Calculated properties

ordered Mg₀.₅Zn₀.₅Se [Cm, monoclinic], vacant magnesium site (Va_Mg), crystallographic site 2a located at 0, 0, 0 / r²SCAN+rVV10 with HSE06 band edges / number of singly occupied orbitals in the +2 charge state: 0.00 / number of singly occupied orbitals in the -1 charge state: 1 / number of singly occupied orbitals in the -2 charge state: 0.00
CsOH·2H₂O [Pca2₁, orthorhombic], barium on the cesium site (Ba_Cs), crystallographic site 4a located at 0.15, 0.4, 0.39 / r²SCAN with HSE06 band edges (remark: further charges may be stable) / number of singly occupied orbitals in the +1 charge state: 0.00 / number of singly occupied orbitals in the 0 charge state: 1
TaSrF₇ [P2₁/m, monoclinic], titanium on the tantalum site (Ti_Ta) / r²SCAN with HSE06 band edges / number of singly occupied orbitals in the +1 charge state: 0.00 / number of singly occupied orbitals in the 0 charge state: 1 / number of singly occupied orbitals in the -1 charge state: 0.00 / number of singly occupied orbitals in the -2 charge state: 1
delafossite cuprous aluminate [R3̄m, rhombohedral], vacant copper site (Va_Cu) / r²SCAN with HSE06 band edges / number of singly occupied orbitals in the 0 charge state: 1 / number of singly occupied orbitals in the -1 charge state: 0.00
W2MoSe6 [P-6m2], Se vacancy, site 2h at 1/3 2/3 0.41 / r²SCAN+rVV10 with HSE06 band edges (remark: further charges may be stable) / number of singly occupied orbitals in the 0 charge state: 0.00 / number of singly occupied orbitals in the -1 charge state: 1
In₃CuP₂Te₂ [P4̄m2, tetragonal], iron on the copper site (Fe_Cu) / r²SCAN+rVV10 with HSE06 band edges / number of singly occupied orbitals in the +1 charge state: 4 / number of singly occupied orbitals in the 0 charge state: 3
Be₂Na₄K₂O₅ [P4₂/mnm, tetragonal], beryllium interstitial (Beᵢ) / r²SCAN with HSE06 band edges (remark: further charges may be stable) / number of singly occupied orbitals in the +2 charge state: 0.00 / number of singly occupied orbitals in the +1 charge state: 1 / number of singly occupied orbitals in the 0 charge state: 0.00
Na4AgF5 [Immm], O on F's site, site 2d at 0.5 0 0.5 / r²SCAN with HSE06 band edges (remark: further charges may be stable) / number of singly occupied orbitals in the 0 charge state: 1 / number of singly occupied orbitals in the -1 charge state: 0.00